Computed values

Formula & Space group & System & Theory & Remark & Result \\
\hline
4H-SiC & No. 186 & Pt in an interstitial position (Ptᵢ), net spin 0 μB at charge 0 and 1 μB at charge -1 & r2SCAN + one-dimensional multiphonon theory with HSE06 coupling & other routes probably dominate; such values missed their lab check badly, and real capture can be far faster & direct multiphonon capture cross-section at 300 K (hole capture at charge -1) 2.8e-24 cm² \\
monoclinic HfO₂ & No. 14 & Co substitutional on Hf (Co(Hf)), net spin 4 μB at charge +1 and 5 μB at charge 0, in a metastable form at charge +1 & HSE06 + one-dimensional multiphonon theory & the same atoms are lower as another defect; may be a broken-symmetry spin state; the host also self-traps holes; from an extrapolated curve; near or past the s-wave limit, so it only shows fast capture; such values missed their lab check badly, and real capture can be far faster & direct multiphonon capture cross-section at 300 K (hole capture at charge 0) 2e-15 cm²; direct multiphonon capture cross-section at 150 K (hole capture at charge 0) 4.1e-16 cm²; direct multiphonon capture cross-section at 450 K (hole capture at charge 0) 4.4e-15 cm²; direct multiphonon capture coefficient at 300 K (hole capture at charge 0) 1.4e-08 cm³/s; activation energy of the capture cross-section near 300 K (hole capture at charge 0) 0.06 eV \\
wurtzite GaN & P63mc & Sn on Ga's site next to a vacancy of N, net spin 1 μB at charge +1 and 0 μB at charge 0 & DD-r2SCAN + one-dimensional multiphonon theory with HSE06 coupling & a lower electronic state was found; from an extrapolated curve; such values missed their lab check badly, and real capture can be far faster & direct multiphonon capture cross-section at 300 K (electron capture at charge +1) 3.7e-14 cm² \\
beta-Si₃N₄ & - & C in an interstitial position (Cᵢ), net spin 1 μB at charge +1 and 2 μB at charge 0, in a metastable form at charge 0 & HISS + one-dimensional multiphonon theory with HSE06 coupling & one vibration describes it poorly; from an extrapolated curve; near or past the s-wave limit, so it only shows fast capture; such values missed their lab check badly, and real capture can be far faster & direct multiphonon capture cross-section at 300 K (electron capture at charge +1) 7.7e-13 cm² \\